formula, space group, system, theory, result
hexagonal zirconium tin phosphide Zr5Sn3P, "P63/mcm, #193", "bismuth-on-phosphorus substitution, sublattice concentration 1/4", DFT-r2SCAN, average DOS within approximately ±0.4 eV of the Fermi level 0.481 states/eV per atom
LiW15, R-3m, far pair, MACE-MPA-0 (machine-learned potential), pair interaction energy E_int (negative values indicate attraction) -0.026 eV
tetragonal Sr-Mg-Pt-Ga compound SrMg2PtGa (1 0 0) surface, "I4mm, #107", t_film = 8.7 Å, r2SCAN+SOC, average DOS within approximately ±0.2 eV of the Fermi level 0.531 states/eV per atom
rhombohedral hafnium niobium tungsten carbide Hf2Nb2WC5, "R3m, #160", -, r2SCAN+D3(BJ)-ATM, average DOS within approximately ±0.4 eV of the Fermi level 0.270 states/eV per atom